Formula & Space group & Theory & Electron-phonon coupling strength λ & Mean free path le of conduction electrons at 300 K [nm] \\
\hline
TiCu2Ga & Fm-3m & PBEsol & 0.324 & 6.069 \\